Compound; System; Method; Remark; Mixing energy relative to isostructural InCl3 and GaCl3 sheets [meV per atom]
Cl6GaIn; two-dimensional (2D) nanosheet; WC; doubtful: it includes the strain energy of another functional's geometry; 4.191